Computed values

compound  case  functional  remark  result
wurtzite GaN with Y on 33.3% of the cation sites  stress-free, one quasi-random Ga32Y16N48 cell, single domain  r²SCAN+rVV10  not checked against measurements  e<sub>33</sub> 1.88 C m⁻²; e<sub>31</sub> -0.71 C m⁻²; e<sub>15</sub> -0.39 C m⁻²; effective e<sub>31</sub> of a clamped film -1.74 C m⁻²
wurtzite AlN containing 33.3 at.% lanthanum relative to total cations  (0001) film at -2% biaxial strain, one quasi-random Al32La16N48 cell, single domain  DFT-r2SCAN  not checked against measurements  e<sub>33</sub> 0.66 C m⁻²; e<sub>31</sub> -0.84 C m⁻²; e<sub>15</sub> -0.86 C m⁻²; effective e<sub>31</sub> of a clamped film -1.13 C m⁻²
wurtzite AlN with B on 8.33% of the cation sites  (0001) film at -3% biaxial strain, one quasi-random Al44B4N48 cell, single domain  DFT (LDA)  not checked against measurements  e<sub>33</sub> 0.95 C m⁻²; e<sub>31</sub> -0.81 C m⁻²; e<sub>15</sub> -0.56 C m⁻²; effective e<sub>31</sub> of a clamped film -1.06 C m⁻²
wurtzite AlN containing 20.8 at.% boron relative to total cations  stress-free, one quasi-random Al38B10N48 cell, single domain  DFT-HSE06  not checked against measurements  e<sub>33</sub> 1.14 C m⁻²; e<sub>31</sub> -0.43 C m⁻²; e<sub>15</sub> -0.17 C m⁻²; effective e<sub>31</sub> of a clamped film -0.77 C m⁻²
polar orthorhombic (Pca21) HfO2 with Gd on 3.12% of the cation sites and Nb on 3.12% of the cation sites  stress-free, one quasi-random Hf30GdNbO64 cell, single domain, axis 1 the long one and 3 along the polarization as counted from fluorite  r²SCAN+rVV10  not checked against measurements  e<sub>33</sub> -1.45 C m⁻²; e<sub>31</sub> -1.71 C m⁻²; e<sub>32</sub> -1.51 C m⁻²; e<sub>15</sub> -0.24 C m⁻²; e<sub>24</sub> 0.67 C m⁻²
Ca and Sn co-doped wurtzite AlN (8.33% and 8.33% of cation sites, respectively)  stress-free, one quasi-random Al40Ca4Sn4N48 cell, single domain  r²SCAN+rVV10  not checked against measurements  e<sub>33</sub> 1.51 C m⁻²; e<sub>31</sub> -0.62 C m⁻²; e<sub>15</sub> -0.39 C m⁻²; effective e<sub>31</sub> of a clamped film -1.15 C m⁻²
Zn-doped polar orthorhombic Hf<sub>0.5</sub>Zr<sub>0.5</sub>O<sub>2</sub> (Pca2₁) with Zn on 3.12% of cation sites and charge-compensating vacancies on 1.56% of O sites  stress-free, one quasi-random Zr16Hf15ZnO63 cell, single domain, axis 1 the long one and 3 along the polarization as counted from fluorite  DFT-r2SCAN  not checked against measurements  e<sub>33</sub> -1.22 C m⁻²; e<sub>31</sub> -1.78 C m⁻²; e<sub>32</sub> -1.65 C m⁻²; e<sub>15</sub> -0.26 C m⁻²; e<sub>24</sub> 0.64 C m⁻²
Ca and Ti co-doped wurtzite GaN (8.33% and 8.33% of cation sites, respectively)  (0001) film at -2% biaxial strain, one quasi-random Ga40Ca4Ti4N48 cell, single domain  DFT-PBEsol  not checked against measurements  e<sub>33</sub> 0.87 C m⁻²; e<sub>31</sub> -0.47 C m⁻²; e<sub>15</sub> -0.40 C m⁻²; effective e<sub>31</sub> of a clamped film -0.77 C m⁻²